Simulation summary

Nb5Ir (space group Cmmm, orthorhombic), (1 1 0) slab
functional: r²SCAN
surface formation energy: 2.71 J/m²

SrTa2O6 (space group Pbcn, orthorhombic), (0 1 0) slab
functional: r²SCAN
surface formation energy: 0.96 J/m²

BaY2MgO5 (space group Pnma, orthorhombic), (1 1 2) slab
functional: r²SCAN
surface formation energy: 1.29 J/m²

N2O (space group Pnma, orthorhombic), (0 1 0) slab
functional: r2SCAN+rVV10
surface formation energy: 0.11 J/m²